DFT results

Hg1 Ir1 Se4 [P2/m, no. 10]
functional: GGA-PBEsol
volume: 21.9 Å³/atom

Sr3Ga3Ge2TaO14 [P321]
functional: r²SCAN
remark: doubtful
hole mass (harmonic mean over directions): 3.285 m_e

ordered Mg0.5Cd0.5S [P3m1, no. 156]
functional: PET-OMat-S (machine-learned potential)
energy relative to the Pmc21 order: 3.462 meV/atom

La4Au3Ag [Pmm2]
functional: vdW-DF2
formation energy: -0.84 eV/atom